PBE+D3(BJ) gives a two-dimensional crystal of NbWS2Se2 (Cm, No. 8) (2 monolayers) (remark: doubtful) a work function of 5.37 eV.